[r²SCAN+rVV10] TlNb3Te3 [P6_3/m, hexagonal]: maximum local magnetic moment = 0.48 μB, net magnetization = 0.00 T, abs(P(EF)) = 0.0 %, E(lowest non-FM order) − E(FM) = -24 meV per magnetic atom
[r2SCAN] Fe3GaH [Pm-3m, cubic]: maximum local magnetic moment = 2.41 μB, net magnetization = 1.73 T, abs(P(EF)) = 5 %, E(lowest non-FM order) − E(FM) = 141 meV per magnetic atom
[r²SCAN+rVV10] La2Os2I [P6_3/mmc, hexagonal]: maximum local magnetic moment = 0.03 μB, net magnetization = 0.02 T, abs(P(EF)) = 2 %
[r2SCAN] LaCoGe2 [R-3m, rhombohedral] (remark: the magnetic order is undecided): maximum local magnetic moment = 0.61 μB, net magnetization = 0.07 T, abs(P(EF)) = 24 %, E(lowest non-FM order) − E(FM) = 4 meV per magnetic atom
[PBE] Fe2BeSi [Fm-3m, cubic]: maximum local magnetic moment = 0.59 μB, net magnetization = 0.34 T, abs(P(EF)) = 59 %, E(lowest non-FM order) − E(FM) = 15 meV per magnetic atom
[r²SCAN+rVV10] WS4 [Pmmm, orthorhombic]: maximum local magnetic moment = 0.75 μB, net magnetization = 0.00 T, E(lowest non-FM order) − E(FM) = -133 meV per magnetic atom
[r²SCAN+rVV10] CaCuO2 [P4/mmm, tetragonal]: maximum local magnetic moment = 0.47 μB, net magnetization = 0.00 T, E(lowest non-FM order) − E(FM) = -39 meV per magnetic atom [observed: ordered moment 0.51 μB (for Cu)]
[r2SCAN] Ti6AgCd [Pm-3, cubic]: maximum local magnetic moment = 0.44 μB, net magnetization = 0.00 T, abs(P(EF)) = 0.0 %, E(lowest non-FM order) − E(FM) = -5 meV per magnetic atom
[r2SCAN] BiTh2O2 [I4/mmm]: maximum local magnetic moment = 0.13 μB, net magnetization = 0.11 T, abs(P(EF)) = 93 %, E(lowest non-FM order) − E(FM) = 154.3 meV per magnetic atom
[r2SCAN] Cr6IrSi [Pm-3]: maximum local magnetic moment = 2.19 μB, net magnetization = 0.00 T, abs(P(EF)) = 0.0 %, E(lowest non-FM order) − E(FM) = -83 meV per magnetic atom
[r2SCAN] Ba2CaGa [Cmmm]: maximum local magnetic moment = 0.07 μB, net magnetization = 0.03 T, abs(P(EF)) = 5 %
[r2SCAN] Sr4NiHg [F-43m, cubic]: maximum local magnetic moment = 0.07 μB, net magnetization = 0.03 T, abs(P(EF)) = 17 %
[r²SCAN+rVV10] Sc2Cu [I4/mmm, tetragonal]: maximum local magnetic moment = 0.25 μB, net magnetization = 0.00 T, abs(P(EF)) = 0.0 %, E(lowest non-FM order) − E(FM) = -9 meV per magnetic atom
[r2SCAN] Li7TiSi [P3m1, trigonal] (remark: the magnetic order is undecided): maximum local magnetic moment = 1.33 μB, net magnetization = 0.14 T, abs(P(EF)) = 26 %, E(lowest non-FM order) − E(FM) = 2 meV per magnetic atom
[r2SCAN] ThCo2Si2 [I4/mmm, tetragonal]: maximum local magnetic moment = 0.82 μB, net magnetization = 0.22 T, abs(P(EF)) = 12 %, E(lowest non-FM order) − E(FM) = 7 meV per magnetic atom
[r2SCAN] Y6RuGa [P2_1/m, monoclinic]: maximum local magnetic moment = 0.06 μB, net magnetization = 0.05 T, abs(P(EF)) = 25 %, E(lowest non-FM order) − E(FM) = 10 meV per magnetic atom